Computed values

formula & method & remark & result \\
\hline
amorphous W63Ir37 & r2SCAN meta-GGA & a learned potential made the glass; some cells are partly ordered & harmonic vibrational heat capacity per unit mass at 100 K 0.0970 J/g·K; harmonic vibrational heat capacity per unit mass at 150 K 0.115 J/g·K; harmonic vibrational heat capacity per unit mass at 200 K 0.122 J/g·K; harmonic vibrational heat capacity per unit mass at 250 K 0.126 J/g·K; harmonic vibrational heat capacity per unit mass at 300 K 0.128 J/g·K; harmonic vibrational heat capacity per unit mass at 400 K 0.130 J/g·K \\
a-ZrLaO$_x$ (Zr:La = 93:7) & r2SCAN+rVV10 & a learned potential made the glass & harmonic vibrational heat capacity per unit mass at 500 K 0.527 J/g·K; harmonic vibrational heat capacity per unit mass at 600 K 0.544 J/g·K \\
amorphous Zr–Al–B alloy (50 at.% Zr, 19 at.% Al and 31 at.% B) & r2SCAN meta-GGA & a learned potential made the glass & harmonic vibrational heat capacity per unit mass at 500 K 0.428 J/g·K; harmonic vibrational heat capacity per unit mass at 600 K 0.437 J/g·K \\
amorphous Fe–Hf–B–P alloy (55 at.% Fe, 17 at.% Hf, 8 at.% B and 20 at.% P) & r2SCAN meta-GGA & a learned potential made the glass & harmonic vibrational heat capacity per unit mass at 500 K 0.350 J/g·K; harmonic vibrational heat capacity per unit mass at 600 K 0.354 J/g·K \\
a-AlLaHfO$_x$ (Al:La:Hf = 46:38:16) & r2SCAN+rVV10 & a learned potential made the glass & harmonic vibrational heat capacity per unit mass at 500 K 0.477 J/g·K; harmonic vibrational heat capacity per unit mass at 600 K 0.495 J/g·K \\
a-Si–As–Te–S (10 at.% Si, 5 at.% As, 50 at.% Te and 35 at.% S) & r2SCAN+rVV10 & a learned potential made the glass; the alloy has partly unmixed & harmonic vibrational heat capacity per unit mass at 100 K 0.202 J/g·K; harmonic vibrational heat capacity per unit mass at 150 K 0.237 J/g·K; harmonic vibrational heat capacity per unit mass at 200 K 0.258 J/g·K; harmonic vibrational heat capacity per unit mass at 250 K 0.271 J/g·K; harmonic vibrational heat capacity per unit mass at 300 K 0.280 J/g·K; harmonic vibrational heat capacity per unit mass at 400 K 0.290 J/g·K \\
amorphous tin gallium indium oxide (Sn$_{0.75}$Ga$_{0.16}$In$_{0.09}$O$_{1.875}$) & r2SCAN+rVV10 & a learned potential made the glass & harmonic vibrational heat capacity per unit mass at 100 K 0.161 J/g·K; harmonic vibrational heat capacity per unit mass at 150 K 0.240 J/g·K; harmonic vibrational heat capacity per unit mass at 200 K 0.302 J/g·K; harmonic vibrational heat capacity per unit mass at 250 K 0.349 J/g·K; harmonic vibrational heat capacity per unit mass at 300 K 0.384 J/g·K; harmonic vibrational heat capacity per unit mass at 400 K 0.429 J/g·K \\
amorphous Si74Li20Ca6 oxide & r2SCAN+rVV10 & a learned potential made the glass & harmonic vibrational heat capacity per unit mass at 500 K 1.04 J/g·K; harmonic vibrational heat capacity per unit mass at 600 K 1.10 J/g·K \\
amorphous Ti56Ta44 oxide & r2SCAN+rVV10 & a learned potential made the glass & harmonic vibrational heat capacity per unit mass at 100 K 0.161 J/g·K; harmonic vibrational heat capacity per unit mass at 150 K 0.250 J/g·K; harmonic vibrational heat capacity per unit mass at 200 K 0.320 J/g·K; harmonic vibrational heat capacity per unit mass at 250 K 0.373 J/g·K; harmonic vibrational heat capacity per unit mass at 300 K 0.413 J/g·K; harmonic vibrational heat capacity per unit mass at 400 K 0.465 J/g·K \\
a-La-Hf-Zr-O-N (cation ratio La:Hf:Zr = 39:33:28, N/(N+O) = 0.43) & r2SCAN+rVV10 & a learned potential made the glass & harmonic vibrational heat capacity per unit mass at 100 K 0.142 J/g·K; harmonic vibrational heat capacity per unit mass at 150 K 0.204 J/g·K; harmonic vibrational heat capacity per unit mass at 200 K 0.250 J/g·K; harmonic vibrational heat capacity per unit mass at 250 K 0.283 J/g·K; harmonic vibrational heat capacity per unit mass at 300 K 0.306 J/g·K; harmonic vibrational heat capacity per unit mass at 400 K 0.335 J/g·K \\
amorphous Sn56Ga23In21 oxide & r2SCAN+rVV10 & a learned potential made the glass & harmonic vibrational heat capacity per unit mass at 500 K 0.458 J/g·K; harmonic vibrational heat capacity per unit mass at 600 K 0.473 J/g·K \\
amorphous Co–W–B alloy (55 at.% Co, 15 at.% W and 30 at.% B) & r2SCAN meta-GGA & a learned potential made the glass & harmonic vibrational heat capacity per unit mass at 100 K 0.162 J/g·K; harmonic vibrational heat capacity per unit mass at 150 K 0.231 J/g·K; harmonic vibrational heat capacity per unit mass at 200 K 0.276 J/g·K; harmonic vibrational heat capacity per unit mass at 250 K 0.306 J/g·K; harmonic vibrational heat capacity per unit mass at 300 K 0.327 J/g·K; harmonic vibrational heat capacity per unit mass at 400 K 0.352 J/g·K \\
a-Si-Al-O-N (cation ratio Si:Al = 95:5, N/(N+O) = 0.95) & r2SCAN+rVV10 & a learned potential made the glass & harmonic vibrational heat capacity per unit mass at 500 K 0.956 J/g·K; harmonic vibrational heat capacity per unit mass at 600 K 1.03 J/g·K \\
amorphous Fe66B24Ta10 & r2SCAN meta-GGA & a learned potential made the glass & harmonic vibrational heat capacity per unit mass at 500 K 0.406 J/g·K; harmonic vibrational heat capacity per unit mass at 600 K 0.414 J/g·K \\
amorphous Zr–Ni–Cu alloy (62 at.% Zr, 21 at.% Ni and 17 at.% Cu) & r2SCAN meta-GGA & a learned potential made the glass & harmonic vibrational heat capacity per unit mass at 100 K 0.222 J/g·K; harmonic vibrational heat capacity per unit mass at 150 K 0.265 J/g·K; harmonic vibrational heat capacity per unit mass at 200 K 0.284 J/g·K; harmonic vibrational heat capacity per unit mass at 250 K 0.294 J/g·K; harmonic vibrational heat capacity per unit mass at 300 K 0.299 J/g·K; harmonic vibrational heat capacity per unit mass at 400 K 0.305 J/g·K \\
amorphous zirconium titanium oxide (Zr$_{0.95}$Ti$_{0.05}$O$_2$) & r2SCAN+rVV10 & a learned potential made the glass & harmonic vibrational heat capacity per unit mass at 100 K 0.173 J/g·K; harmonic vibrational heat capacity per unit mass at 150 K 0.279 J/g·K; harmonic vibrational heat capacity per unit mass at 200 K 0.362 J/g·K; harmonic vibrational heat capacity per unit mass at 250 K 0.423 J/g·K; harmonic vibrational heat capacity per unit mass at 300 K 0.467 J/g·K; harmonic vibrational heat capacity per unit mass at 400 K 0.522 J/g·K \\
amorphous Si78Zr22 oxynitride with 35% N & r2SCAN+rVV10 & a learned potential made the glass & harmonic vibrational heat capacity per unit mass at 500 K 0.792 J/g·K; harmonic vibrational heat capacity per unit mass at 600 K 0.842 J/g·K \\
amorphous Al72Ti15Te13 oxide & r2SCAN+rVV10 & a learned potential made the glass & harmonic vibrational heat capacity per unit mass at 500 K 0.806 J/g·K; harmonic vibrational heat capacity per unit mass at 600 K 0.845 J/g·K \\
a-Si-La-O-N (cation ratio Si:La = 67:33, N/(N+O) = 0.39) & r2SCAN+rVV10 & a learned potential made the glass & harmonic vibrational heat capacity per unit mass at 500 K 0.592 J/g·K; harmonic vibrational heat capacity per unit mass at 600 K 0.624 J/g·K \\
a-Sb–Te–Se–S (11 at.% Sb, 69 at.% Te, 11 at.% Se and 9 at.% S) & r2SCAN+rVV10 & a learned potential made the glass & harmonic vibrational heat capacity per unit mass at 100 K 0.180 J/g·K; harmonic vibrational heat capacity per unit mass at 150 K 0.199 J/g·K; harmonic vibrational heat capacity per unit mass at 200 K 0.208 J/g·K; harmonic vibrational heat capacity per unit mass at 250 K 0.212 J/g·K; harmonic vibrational heat capacity per unit mass at 300 K 0.215 J/g·K; harmonic vibrational heat capacity per unit mass at 400 K 0.217 J/g·K \\
amorphous 70.1ZnO-9.6In2O3-16.9GeO2-3.4Ga2O3 (mol%) & r2SCAN+rVV10 & a learned potential made the glass & harmonic vibrational heat capacity per unit mass at 500 K 0.536 J/g·K; harmonic vibrational heat capacity per unit mass at 600 K 0.552 J/g·K \\
a-HfSiLaO$_x$ (Hf:Si:La = 50:29:21) & r2SCAN+rVV10 & a learned potential made the glass & harmonic vibrational heat capacity per unit mass at 100 K 0.143 J/g·K; harmonic vibrational heat capacity per unit mass at 150 K 0.210 J/g·K; harmonic vibrational heat capacity per unit mass at 200 K 0.262 J/g·K; harmonic vibrational heat capacity per unit mass at 250 K 0.302 J/g·K; harmonic vibrational heat capacity per unit mass at 300 K 0.333 J/g·K; harmonic vibrational heat capacity per unit mass at 400 K 0.374 J/g·K \\
a-SiBO$_x$ (Si:B = 60:40) & r2SCAN+rVV10 & a learned potential made the glass & harmonic vibrational heat capacity per unit mass at 500 K 1.05 J/g·K; harmonic vibrational heat capacity per unit mass at 600 K 1.13 J/g·K \\
amorphous Mo–Cu–Al alloy (42 at.% Mo, 36 at.% Cu and 22 at.% Al) & r2SCAN meta-GGA & a learned potential made the glass; the alloy has partly unmixed & harmonic vibrational heat capacity per unit mass at 100 K 0.206 J/g·K; harmonic vibrational heat capacity per unit mass at 150 K 0.271 J/g·K; harmonic vibrational heat capacity per unit mass at 200 K 0.304 J/g·K; harmonic vibrational heat capacity per unit mass at 250 K 0.322 J/g·K; harmonic vibrational heat capacity per unit mass at 300 K 0.333 J/g·K; harmonic vibrational heat capacity per unit mass at 400 K 0.345 J/g·K \\